First-principles data

Within r²SCAN with HSE06 band edges, C on O's site in KErO2 [R-3m] (remark: further charges may be stable) is found to have an unpaired electron count at charge +4 of 0.00, an unpaired electron count at charge 0 of 2, an unpaired electron count at charge -1 of 1 and an unpaired electron count at charge -2 of 0.00.
Within r²SCAN with HSE06 band edges, a vacancy on the zinc sublattice in rhombohedral Sr3ZnPtO6 [R-3c] (remark: further charges may be stable) is found to have an unpaired electron count at charge 0 of 2, an unpaired electron count at charge -1 of 1 and an unpaired electron count at charge -2 of 0.00.
Within r²SCAN+rVV10 with HSE06 band edges, Zn vacancy in MgHgZn2Se4 [I-42m] (remark: further charges may be stable) is found to have an unpaired electron count at charge +2 of 0.00, an unpaired electron count at charge 0 of 0.00, an unpaired electron count at charge -1 of 1 and an unpaired electron count at charge -2 of 0.00.
Within r²SCAN with HSE06 band edges, Fe on Ge's site in Ag2HgGeS4 [Pc] (remark: further charges may be stable) is found to have an unpaired electron count at charge -1 of 5.
F on O's site in Ba2SrWO6 [C2/m] (site 4i at 0.28 0 0.21) was studied in r²SCAN with HSE06 band edges (remark: further charges may be stable), where its unpaired electron count at charge +1 equals 0.00 and its unpaired electron count at charge 0 equals 1.
Within r²SCAN with HSE06 band edges, interstitial Si in alpha-Si3N4 [P31c] (remark: further charges may be stable) is found to have an unpaired electron count at charge -4 of 0.00.
Within r²SCAN with HSE06 band edges, magnesium incorporated on the indium sublattice in rhombohedral Y3InO6 [R-3] (site 3a at 0 0 0) is found to have an unpaired electron count at charge +1 of 0.00, an unpaired electron count at charge 0 of 1 and an unpaired electron count at charge -1 of 0.00.
The nitrogen self-interstitial in alpha-P3N5 [C2/c] was studied in r²SCAN with HSE06 band edges (remark: further charges may be stable), where its unpaired electron count at charge +1 equals 0.00, its unpaired electron count at charge 0 equals 1, its unpaired electron count at charge -1 equals 0.00 and its unpaired electron count at charge -3 equals 0.00.